{"formula": "PbCd2F8", "sg": "I-42m", "xc": "r²SCAN shifted to the HSE06 gap", "onset of direct absorption at 1 per μm [eV]": 4.14, "calculated onset above band gap [eV]": 0.61, "onset of direct absorption at 10 per μm [eV]": 4.69, "direct absorption at 589 nm [per μm]": 0.00, "efficiency of an ideal solar cell 0.5 μm thick by direct absorption [%]": 0.0}
{"formula": "K2SeTe2Tl2", "sg": "C2/m, No. 12", "xc": "r²SCAN+rVV10", "permittivity at 633 nm (ε1)": 3.7, "permittivity at 633 nm (ε2)": 3.5}